## Al6Co8NaSi2Sr2 [P4/mmm]
r2SCAN results
cell volume per atom: 16 Å³ per atom